DFT results

When the second intermediate in the aqueous cleavage of the B-O bond of B(OH)2-OSi(OH)3 (a cluster model of borosilicate glass) by water (helped by NH4⁺) (3 further explicit waters, etchant at 1 mol/L, associative path; at this point: adduct) is calculated with B3LYP-D4/C-PCM, the B–O distance to the leaving group is 1.498 Å.
When HgIn intermetallic (R-3m, rhombohedral) is calculated with RPBE + Boltzmann transport with electron-phonon scattering (remark: the same calculation in r2SCAN missed its lab check on Hall coefficients for a constant mean free path; this method's cell differs greatly from the main one's), the weak-field ordinary Hall coefficient at 295 K with the magnetic field along the a axis is -2.03 ×10⁻¹⁰ m³/C, the initial slope dρ_H/dB of the ordinary Hall resistivity at 295 K for B ∥ c (negative if electron-like) is -0.854 ×10⁻¹⁰ m³/C, the orientation-averaged normal Hall coefficient at 295 K (low field, negative for n-type conduction) is -1.64 ×10⁻¹⁰ m³/C and the phonon-limited Hall mobility at 295 K from direction-averaged transport coefficients is 4.2 cm²/Vs.
When a parallel bilayer of WS2 on MoS2 in AbA AbA stacking (stacking notation starts at the bottom, capitals mark anions, common in-plane lattice imposed on the layers) is calculated with rev-vdW-DF2 (remark: not checked against measurements; sensitive to the choice of valence shells), the total energy relative to the AbA BcB configuration is 69.28 meV per unit cell and the interlayer distance between facing atomic planes is 3.639 Å.
When V_O near the interface of SiO2 on Si0.75Ge0.25(001), Si0.75Ge0.25 lattice-matched in plane to Si (0.1 Å into the amorphous SiO2 from interface 1, total charge 0, reaction: Si-Si + H2 → Si-H + H-Si) is calculated with r2SCAN + transition-state theory with a kT/h prefactor (remark: one path at one site in one model; not checked against measurements), the lg(kf/s⁻¹), ZPE-corrected, at 125 °C is -14.2, the lg(kf/s⁻¹), ZPE-corrected, at 400 °C is -2.9, the common logarithm of the zero-point-corrected back-reaction rate in s⁻¹ at 125 °C is -19.9 and the common logarithm of the zero-point-corrected back-reaction rate in s⁻¹ at 400 °C is -6.3.
When gas-phase dissociative attachment (e + NiI(NH2) → NH2 + NiI⁻) is calculated with B2GP-PLYP-D3(BJ)//ωB97X-D3(BJ) (remark: not checked against measurements; a ground state's spin is unsure; an electronic state is unsure), the thermochemical reaction threshold ΔE(0 K) is 1.83 eV.
When the reaction C6H6* → CHCHCHCHCHCH* on Cu(111) is calculated with RPBE//rev-vdW-DF2 (remark: not checked against measurements), the ΔE of reaction with adsorbates at infinite separation is 2.53 eV.
When Ir(EtCp)(cod) adsorbed on Ir(111) precovered with 0.6 (EtCp) per nm² (1.61 nm² cell, cod: 1,5-cyclooctadiene) is calculated with r2SCAN+rVV10//rev-vdW-DF2 (remark: the same calculation in rev-vdW-DF2 missed its lab check on clean surfaces), the adsorption energy ΔE_ads (exothermic negative) is -1.58 eV.
When an isolated pair of neutral Kr and Nb atoms (lowest electronic state found, relative to the separate atoms) is calculated with scalar-relativistic MP2 (remark: not checked against measurements), the interaction energy at a separation of 2.6 Å is 0.081 eV and the interaction energy at a separation of 2.8 Å is -0.037 eV.